Simulation summary

Within r2SCAN+D3(BJ)-ATM, SnSiGe₂C₄ in I2₁2₁2₁, No. 24 (remark: doubtful: it includes the strain energy of another functional's geometry) is found to have a mixing enthalpy with respect to P-4m2 SiGeC₂ and P-4m2 SnGeC₂ of 6.432 meV atom⁻¹.